Calculated properties

formula & system & theory & remark & sample-to-sample standard deviation of the sum of the lowest formation energy and the long-range migration barrier, charge state +1 [eV] \\
\hline
H_i in a-InGaSnZnO (In:Ga:Sn:Zn = 2:1:1:2) & Fermi level at the conduction band minimum, against ½H2 & HSE06 (relaxed in HSE06) & a learned potential made the glass; the activation energy is too high, to judge by measurements on In-Ga-Zn oxides & 0.12 \\